Calculated properties

With r2SCAN ΔSCF on HSE06 geometries, we obtain for a Hf atom (bonded to 6 O at 2.02 to 2.27 Å and 1 F at 2.19 Å; bonded to the added F; 2.2 Å into the amorphous HfO2 from the interface) at an O vacancy with added 2 F (charge +2; 0.9 Å into the amorphous HfO2 from the interface) in a stack of amorphous HfO2 on amorphous InGaZnO4 (remark: atoms' shifts narrowly missed their lab check; one small model of the interface; includes a wider rearrangement of the stack; atoms move off their sites; the frozen core made Hf's shifts 21% too large in test molecules) a core-level Hf 4f binding-energy shift (relative to the same atom without the defect) of 0.26 eV.
With ωB97M(2)//PBE0-D3(BJ), we obtain for the gas-phase reaction NbF4(OEt) → NbF4 + OEt (remark: not checked against measurements) a bond dissociation enthalpy at 298 K of 389.0 kJ/mol.
With r2SCAN, we obtain for polar orthorhombic (Pca21) Hf0.5Zr0.5O2 (in-plane lattice fixed to the polar phase's (111) plane at +2% biaxial strain, most stable orientation of this phase, one Hf16Zr16O64 special quasirandom structure) (remark: not checked against measurements) an energy relative to the polar Pca21 film of 0.0 meV per formula unit.
Calculations on an isolated system of one neutral mercury atom and one neutral thallium atom (lowest electronic state located, positive if the negative end points away from Tl) with scalar-relativistic r2SCAN yield a dipole moment (1 Å apart) of 0.16 D, a dipole moment (1.1 Å apart) of 0.35 D, a dipole moment (1.2 Å apart) of 0.29 D, a dipole moment (1.3 Å apart) of 0.35 D, a dipole moment (1.4 Å apart) of 0.32 D and a dipole moment (1.5 Å apart) of 0.25 D.
Calculations on a C atom (in C2H5; bonded to 3 H and C; one of 2 alike) of reacted GaEt3 (split into C2H5Ga (on Rh) and 2 × C2H5 (on Rh)) on clean Rh(111) surface (surface concentration Γ = 1.01 nm⁻²) with RPBE ΔSCF on r2SCAN+rVV10 geometries (remark: its lab check passed, but had no case like this; other products may be lower) yield a core-level C 1s binding energy (from the Fermi level, calibrated to one measured line) of 284.27 eV.
Calculations on a Si dangling bond (backed by three Si, a model of the Pb1 centre) near the interface of SiO2 on Si(001) under 1.5% biaxial compression (distance from interface 1 into the Si: 1.0 Å) with TASK (remark: one site in one model; the same calculation in HSE06 failed its lab check) yield a transition level above valence band of Si (0/-1) of 0.75 eV.
With r2SCAN, we obtain for the clean, flat (010) facet of CrB-structured CaSi with Ca termination (surface termination: first layer 0.75 Å above second layer ((Si)), primitive in-plane cell) (remark: not checked against measurements) a fraction of electrons reflected into another band of 0.01.
Calculations on gaseous ZnEt2(thf) (name: diethyl(tetrahydrofuran)zinc) with ωB97X-D3(BJ) yield a Hirshfeld charge on the Zn atom of 0.43 e, a Hirshfeld charge on each ethyl ligand of -0.28 e and a Hirshfeld charge on the tetrahydrofuran ligand of 0.13 e.